bare Ru(0001), surface Ru atom (bonded to 9 Ru, and to C and Hf of the adsorbate; 0.1 Å above the adsorbate-free surface's top heavy atom) beside intact adsorbed HfCp2Cl2, coverage 0.99 per nm²; RPBE ΔSCF on r2SCAN+rVV10 geometries (remark: its lab check passed, but had no case like this; partly dissociated, with a bond stretched by over 18%); BE(Ru 3d5/2) relative to the Fermi edge with single-line experimental calibration 279.69 eV; Ru 3d5/2 core-level shift with respect to the substrate line -0.31 eV